DFT results

With AMSET without the carriers' screening of phonons (r2SCAN's bands fitted to HSE06's, with spin-orbit coupling), we obtain for SnSe (space group #62) an AMSET-calculated mobility at 600 K for an electron concentration of 10¹⁹ cm⁻³ of 121 cm2/V·s.